Simulation summary

Calculations on gas-phase negative ion formation via e⁻ + IrO2I → IrO2 + I⁻ with CCSD(T)//ωB97X-D3(BJ) (remark: not checked against measurements; some of this molecule's thresholds have a large triples correction) yield a thermochemical threshold Eth(0 K) of -0.38 eV. Calculations on an O atom (neighbours Ga at 1.82 Å (which has 4 O), In at 2.11 Å (5 O), Zn at 2.18 Å (4 O), In at 2.22 Å (6 O); 1.58 Å from the defect) at an O vacancy (charge +2; the missing O was bonded to 1 In, 2 Ga and 1 Zn; nearest metals Zn at 2.0 Å, In at 2.1 Å, Ga at 2.2 Å, Ga at 2.3 Å and In at 3.7 Å) in amorphous In-Ga-Zn oxide (In:Ga:Zn = 3:1:2) (1 eV broadening, energy scale calibrated to ZnO's measured peak) with r2SCAN with half a core hole (remark: not checked against measurements; a learned potential made the glass; includes a lasting rearrangement of the glass) yield an oxygen K-edge photoabsorption cross section at peak 1 of 2 of 1.16 Mb and a σ_abs at O K-edge peak 2 of 2 of 0.91 Mb. Calculations on an isolated neutral C–I atom pair (collision: head-on, energy: CM frame, electronic state: lowest found) with scalar-relativistic CCSD(T) (remark: not checked against measurements) yield a r_min at 1 eV of 1.567 angstrom, a r_min at 3 eV of 1.499 angstrom, a r_min at 10 eV of 1.357 angstrom, a r_min at 30 eV of 1.166 angstrom, a r_min at 100 eV of 0.901 angstrom and a r_min at 300 eV of 0.657 angstrom. With RPBE//rev-vdW-DF2, we obtain for the dissociation of Ta(NH2)F* into Ta(NH)F* and H* on N-terminated ε-TaN(10-11) (remark: this method puts whole depositions too far uphill) a ΔE of reaction with adsorbates at infinite separation of -0.91 eV. With r2SCAN+rVV10, we obtain for GaN(0001), with NH2 on three in four of the top Ga atoms and NH3 on the rest, after replacing 8.6 NH2 per nm² by F (1.05 nm² cell) (remark: from a provisional projection; the polar slab has an unscreened field) an avg. ICOHP (Ga–N back bonds, intact), before modification, surface Ga binding 1 added F of -5.63 eV and a back-bond strength as mean ICOHP after modification, intact Ga–N bonds of surface Ga bonded to 1 added F of -5.68 eV. Calculations on the Se adatom defect in free-standing monolayer MoSe2 (2H phase) with r2SCAN+rVV10 (remark: not checked against measurements) yield a binding energy of the free neutral atom to the sheet (positive if bound) of 1.39 eV. Calculations on an O atom (bonded to 2 In and 2 Zn at 1.98 to 2.18 Å) in amorphous In-Zn mixed oxide with a molar In-to-Zn ratio of 1:1 (sample 3, generated by quenching, no defect introduced) with LAK on r2SCAN geometries (remark: such values missed their lab check; a learned potential made the glass) yield a NQCC C_Q for ¹⁷O of 3.34 MHz. With HSE06 on r2SCAN geometries, we obtain for an O atom (bonded to 3 In and 1 Zn; 2.41 Å from the defect) at interstitial H (charge -1; as H on metal; nearest metals In at 1.9 Å, In at 1.9 Å, In at 2.5 Å, In at 2.8 Å and Zn at 3.3 Å) in amorphous In-Ga-Zn oxide (In:Ga:Zn = 5:1:3) (remark: such values missed their lab check; a learned potential made the glass; usually not the lowest form at this charge) a NQCC C_Q for ¹⁷O of 3.35 MHz.